Computed values

orthorhombic titanium disilicide (Cmcm, No. 63), Ga$_{\mathrm{i}}$ migration, axes a < c < b by optB86b-vdW on r²SCAN geometries (remark: not checked against measurements) => E$_{m}$ along [100] 1.09 eV, E$_{m}$ in the (010) plane 1.14 eV, 3D migration barrier 1.97 eV, formation energy of the highest transition state for Ga migration, referenced to bulk Ga 5.33 eV, energy of the true interstitial relative to the lowest-energy configuration, in which it occupies a host site 0.38 eV, activation energy for migration as a true interstitial, with no stop on a host atom's site 1.76 eV
amorphous Al$_{2}$O$_{3}$ on an amorphous InGa$_{3}$Zn$_{2}$O$_{8}$ substrate, O atom (bonded to 3 Al at 1.79 to 1.82 Å; 2.6 Å from the defect's centre; 5.3 Å into the amorphous Al2O3 from the other interface) at an O vacancy with added N (charge 0; spin moment 1 μB; 5.2 Å into the amorphous Al2O3 from the interface) in a stack by HSE06 ΔSCF (remark: atoms' shifts narrowly missed their lab check; one small model of the interface; the mean of any spin-split line; includes a wider rearrangement of the stack) => O 1s binding energy shift with respect to the same atom without the defect -0.10 eV
wurtzite gallium(III) nitride (P6$_{3}$mc, No. 186), defect pair of a vacant nitrogen site and germanium substituting for gallium, charge +1, spin 1/2, about C3v symmetry, nucleus: Ga with 4 N at 1.94 to 1.95 Å, 5.2 Å from the atom with the most spin by r²SCAN on HSE06 geometries => C$_{Q}$(⁶⁹Ga) -0.93 MHz, atomic spin population (Voronoi partitioning) 0.003 electrons
YAG (Y3Al5O12) (Ia-3d), Bi on Al's site, on the 16a site with 6 O neighbours at a mean 1.92 Å, with the pure elements as reservoirs by r²SCAN with HSE06 band edges (remark: not checked against measurements) => defect formation energy with E$_{F}$ halfway between the VBM and CBM 7.53 eV, preferred defect charge q with the electron chemical potential at mid-gap 0.00 e
an O vacancy near the interface of orthorhombic HfO2(100) on amorphous Al2O3, 0.1 Å into the amorphous Al2O3 from interface 2, at a site bonded to 2 Al + 2 Hf by TASK (remark: one site in one model; a metastable level in HSE06; the same calculation in HSE06 missed its lab check) => thermodynamic transition level (+1/0) with respect to the valence band maximum of orthorhombic HfO$_{2}$ 3.89 eV
gaseous CoCp(vtms)⁺, cation of: (cyclopentadienyl)(vinyltrimethylsilane)cobalt by ωB97M-V//ωB97X-D3(BJ) (remark: a ground state's spin is unsure) => spin multiplicity of the ground state 4
gaseous AsOI2, name: diiodooxoarsenic by binary-encounter-Bethe (BEB) theory on G0W0 levels//ωB97X-D3(BJ) (remark: not checked against measurements) => σ$_{ion}$ (total, electron impact, 10 eV) 0.0430 Å², σ$_{ion}$ (total, electron impact, 12 eV) 1.33 Å², σ$_{ion}$ (total, electron impact, 15 eV) 4.02 Å², σ$_{ion}$ (total, electron impact, 20 eV) 7.84 Å², σ$_{ion}$ (total, electron impact, 30 eV) 12.5 Å², σ$_{ion}$ (total, electron impact, 50 eV) 15.4 Å²
2H-aluminium nitride, defect pair of a vacant nitrogen site and sulfur substituting for nitrogen, charge +1, spin 1/2, about C1 symmetry, nucleus: Al with 3 N at 1.88 to 1.90 Å, 2.67 Å from the atom with the most spin by HSE (remark: the isotropic part lacks core polarization) => isotropic hyperfine parameter a for ²⁷Al 119 MHz, ²⁷Al dipolar hyperfine coupling b (A$_{∥}$ = a$_{iso}$ + 2b) 15.0 MHz
Si3N4 on the polar faces of GaN, N atom (bonded to 3 Si at 1.72 to 1.79 Å; 4.8 Å from the defect's centre; 5.3 Å into the amorphous Si3N4 from the interface at the N face (000-1) of GaN) at an N vacancy (charge +1; 5.1 Å into the amorphous Si3N4 from the interface at the Ga face (0001) of GaN) in a stack by HSE (remark: one small model of the interface; includes a wider rearrangement of the stack; atoms move off their sites; a lower structure may be missing) => nitrogen partial atomic charge (IAO scheme, ground state) -1.12 e
ordered Hf$_{0.5}$Zr$_{0.5}$O$_{2}$ (Pc, No. 7), defect pair of yttrium substituting for zirconium and carbon substituting for oxygen, polar orthorhombic phase, Hf and Zr in alternate (001) planes, charge +1, on the O site with 2 Zr at 2.04 to 2.16 Å and 1 Hf at 2.13 Å, atom: C with 2 O at 1.49 to 1.50 Å, 2 Hf at 2.11 to 2.33 Å and 1 Y at 2.60 Å, part of the defect by HSE06 ΔSCF on r²SCAN geometries (remark: such values missed their lab check) => C 1s binding energy minus that of carbon substituting for oxygen in charge state -2 5.36 eV
α-In$_{2}$Se$_{3}$-type monolayer of AlInS$_{2}$Se with S-Al-Se-In-S stacking from the bottom, the polar form is the one with its fourfold metal below, in a form with sixfold metals and the middle anion off-centre, on the polar form's lattice by LDA (remark: not checked against measurements) => energy relative to the polar phase -71.65 meV per 5-atom cell
NH$_{3}$-assisted hydrolysis of the Si–Ge bond in the SiGe cluster model SiH(GeH$_{3}$)(OH)-GeH$_{3}$ in aqueous solution, 3 further explicit waters, etchant at 1 mol/L, associative path by ωB97M-V/C-PCM//B3LYP-D4 (remark: this method missed its lab check; in ωB97M-V/SMD it lies below a neighboring minimum, so is no barrier from that side) => G(TS2) − G(separated reactants) for the Si–Ge bond-breaking step at 25 °C 37.1 kJ mol⁻¹
Ti(NMe2)4 adsorbed on bare θ-TaN(0001), ending in Ta, coverage 1.12 per nm², intact by r²SCAN+rVV10 (remark: the program warned about an electronic state; the surface is metastable, as it has a lower form; at best metastable, as a reacted form is lower in r2SCAN+rVV10) => Bader net charge on the adsorbed molecule or its fragments -0.81 e, adsorbate-induced work-function shift, Δφ -2.07 eV
SiH$_{3}$N(CH$_{3}$)$_{2}$ adsorbed on the Si/Ti termination of Ti$_{5}$Si$_{3}$(0001) by optB88-vdW//rev-vdW-DF2 (remark: the same calculation in rev-vdW-DF2 missed its lab check; the program warned about an electronic state) => binding energy to the surface (negative if bound) -2.97 eV, reaction energy of formation from gaseous CH$_{4}$, NH$_{3}$, SiH$_{4}$ and H$_{2}$ -1.39 eV
Sc at the grain boundary of a Σ7 (321)[-111] symmetric tilt bicrystal of bcc Mo, substituting for Mo, 1.08 solute atoms per nm² by PBEsol + Landauer transport (remark: the same calculation in r2SCAN missed its lab check on pure metals' clean boundaries; may not be converged) => change in specific resistance relative to the clean grain boundary 0.084 fΩ m², RA 0.822 fΩ m², average reflection probability R 50.3 %, specific Landauer conductance (per unit area) 0.6123 ×10¹⁵ S/m²
BCl$_{3}$ adsorbate on a bare m-WO$_{3}$(001) slab, coverage 0.92 per nm², intact by r²SCAN+rVV10 => shortest bond length between an Cl atom of the adsorbate and an W atom of the surface 2.73 angstrom, shortest bond length between an B atom of the adsorbate and an O atom of the surface 1.45 angstrom, largest change in B–Cl bond distance upon adsorption 0.250 angstrom
elementary step Ir(hfac)(CO)$_{2}$* → Ir(CF$_{3}$C(O)CC(CF$_{3}$)O)(CO)$_{2}$* + H* on Zn-precovered Ir(111) (15.5 Zn/nm²), 1.61 nm² cell, hfac: hexafluoroacetylacetonate by harmonic transition-state theory on r²SCAN+rVV10//rev-vdW-DF2 (remark: the same calculation in rev-vdW-DF2 missed its lab check on clean surfaces' barriers; may be too fast, as any rise to the separated fragments isn't counted) => log10(k$_{f}$/s⁻¹) at 200 °C -8.1, log10(k$_{f}$/s⁻¹) at 300 °C -4.2, log10(k$_{f}$/s⁻¹) at 400 °C -1.4, log10 of the probability of reaction per surface impingement from the gas at 300 °C -7.8
a (110) superlattice of perovskite BaTiO3 and CaTiO3, 1 and 1 cation planes in turn, stress-free, space group Amm2, pseudocubic axes a ≤ b by LDA (remark: not checked against measurements; functionals give different forms of the perovskite cell; the cell is polar, so this may be a frozen ferroelectric's response) => ionic polarisation (point-charge model, formal valences) 46.9 μC/cm2
Ti(N(CH3)2)2Cl2 adsorbed on Al-terminated γ-TiAl(110) precovered with 7.3 Cl per nm², 1.37 nm² cell by RPBE//rev-vdW-DF2 (remark: the same calculation in rev-vdW-DF2 missed its lab check on clean surfaces; the surface itself rearranges; the layer rearranges into a lower form than its reference; the layer has a lower arrangement that the search missed; the search may have missed a lower arrangement of the layer; may include a further rebuilding of the surface; the layer is metastable; it binds differently on the clean surface) => adsorption energy difference from the bare surface (positive if weaker) 0.63 eV
bare Ru(0001), band of the antisymmetric N-C stretch of CH3 bonded to N (mixed with the rock of CH3 bonded to N; the 2nd highest in wavenumber of 3 such; one mode per cell) at the reacting site after the step Ti(NMe2)4 → Ti(NMe2)3* + NMe2*, 1.0 nm² cell by r²SCAN+rVV10 (remark: the product may have lower forms) => average bond length for the stretching mode 1.464 angstrom, longitudinal Cartesian force constant between the bonded atoms 17.9 eV/Å², weight of the assigned motion in the band 54 %
H$_{2}$O$_{2}$* dissociation to 2 OH* on the Rh(111) surface covered with 3.0 PF$_{3}$ per nm², 1.01 nm² cell by RPBE//rev-vdW-DF2 => E$_{TS}$ − E$_{IS}$, with the adsorbed reactant as initial state 0.25 eV, activation energy of the reverse reaction from the separately adsorbed products 2.60 eV
gaseous MoO2(NH2)(iPr-amd)⁻, doublet, anion of: amido(N,N'-diisopropylacetamidinato)dioxomolybdenum by ωB97X-D3(BJ) => Hirshfeld partial charge on molybdenum 0.74 e, Hirshfeld atomic charge of each O -0.49 e, q$_{Hirshfeld}$(NH2 ligand) -0.28 e, Hirshfeld partial charge of the N,N'-diisopropylacetamidinate (amd) ligand -0.48 e, Hirshfeld ρ$_{s}$(Mo) 0.78, Hirshfeld spin population ρ$_{spin}$ of each O 0.05
interstitial O near the interface of Al2O3 on 4H-SiC(0001), 0.4 Å into the amorphous Al2O3 from interface 2, the C face, (000-1), of 4H-SiC against Al2O3, bonded to 1 C + 2 Si at charge +2, bonded to 1 Al + 1 C at charge -2 by HSE (remark: one site in one model; a metastable level; its depth differs with its charge; this method missed its lab check; includes rebonding) => optical charge-transition level from charge +2 to +1, relative to the 4H-SiC VBM 2.40 eV, E$_{rel}$ (q: +2 → +1, after the vertical transition) 1.55 eV, ΔQ (+2/+1) 7.1 amu^½ Å
hydroxylated wurtzite ZnO(10-10), with 3.0 terminal OH, 3.0 bridging OH and 3.0 H2O per nm², reaction O-H* + Sn(NMe2)4 → O-Sn(NMe2)3* + HNMe2 (first ligand exchange), 1.34 nm² cell by r²SCAN+rVV10 (remark: not checked against measurements) => E$_{ads}$ before reaction (negative = bound) -1.44 eV, E$_{rxn}$ (separated products vs. separated reactants) -1.15 eV, reaction energy ΔE, separated reactants → separated products, at the most favorable site found -1.34 eV, E$_{rxn}$ with the gaseous product still adsorbed, relative to the separated reactants -1.52 eV, desorption energy of the volatile product 0.37 eV
S diffusion along the coincidence interface of Ru(0001) with Ti-terminated TiN(111), matched at 16:13 surface cells, rotated by 13.9°, TiN strained by 0.3% and 0.3% by RPBE (remark: the same calculation in r2SCAN missed its lab check; an idealized interface) => segregation energy from the energetically most favorable site in bulk ruthenium (negative if exothermic) -1.72 eV
amorphous In-Ga mixed oxide with a molar In-to-Ga ratio of 2:1, O atom (bonded to 4 In; 2.65 Å from the defect) at interstitial H (charge -1; as H on metal; nearest metals In at 1.8 Å, In at 1.9 Å, In at 2.9 Å, In at 3.0 Å and Ga at 3.7 Å) by r²SCAN (remark: such values missed their lab check; a learned potential made the glass; usually not the lowest form at this charge) => ¹⁷O C_Q -2.08 MHz, EFG asymmetry parameter η 0.34
entrance-channel complex of the gas-phase AlH$_{2}$F + BH$_{3}$ → AlH$_{3}$ + BH$_{2}$F exchange reaction, singlet by ωB97M-V//ωB97X-D3(BJ) (remark: not checked against measurements) => H(298 K) − ΣH(free reactants, 298 K) -157.0 kJ mol⁻¹
LaAlO$_{3}$ in the amorphous state, reaction Al-O + HCl → Al-Cl + H-O of one molecule with one Al-O bond, at one 1.74 Å bond picked for a low transition state and for a low product, with the attacked Al bonded to 4 O, and the leaving O to 2 Al and 1 La at angles of 121° and 143° to the bond, before the molecule comes by r²SCAN+rVV10 (remark: a learned potential made the glass) => attacked-Al Bader charge 2.48 e, net atomic charge of the leaving O from Bader analysis -1.62 e
free-standing HfO$_{2}$ slab (parent phase: polar orthorhombic Pca21, orientation: (001), cation layers: 4), polar axis c, 1×2 cell, with 1 × (O²⁻ added on the positive face and O²⁻ taken off on the negative face) per 52 Å² cell by r²SCAN on r²SCAN+rVV10 geometries (remark: not checked against measurements) => parent bulk phase energy with the monoclinic (P21/c) bulk set to zero 61.7 meV per cation
gaseous ZrH(iPr)3⁺, doublet, rearranged, cation of: hydridotriisopropylzirconium by ωB97X-D3(BJ) => closest Zr-H distance 1.847 angstrom, closest Zr-C distance 2.168 angstrom
rutile-phase TiO$_{2}$ containing 1 Ga and 1 P in place of Ti atoms per 16 formula units, lowest arrangement found, stress-free, space group P1, the ideal rutile cell's axes a ≤ b by GGA-PBEsol (remark: the same calculation in r2SCAN+rVV10 missed its lab check; the rutile cell can't hold a distortion that may lower it; the cell is polar, so this may be a frozen ferroelectric's response; undoped rutile TiO2 comes out much too soft) => soft-mode frequency along the a axis 66 1/cm, wavenumber of the soft transverse optical phonon polarised along b 66 1/cm, soft-mode wavenumber along c 76 1/cm, soft-mode fraction of the ionic dielectric constant along a 0.31, soft-mode fraction of the ionic dielectric constant along b 0.31, soft-mode share of the c-axis lattice permittivity 0.29
monoclinic zirconium oxide, defect pair of tantalum substituting for zirconium and nitrogen substituting for oxygen, charge -1, spin 1/2, on the O site with 4 Zr at a mean 2.21 Å, about C1 symmetry, nucleus: Zr with 6 O at 2.07 to 2.32 Å and 1 N at 2.19 Å, 3.26 Å from the atom with the most spin by HSE (remark: hardly checked against measurements for such a metal; the isotropic part is numerically unsure by about 3 MHz; the isotropic part lacks core polarization) => a$_{iso}$(⁹¹Zr) 14.0 MHz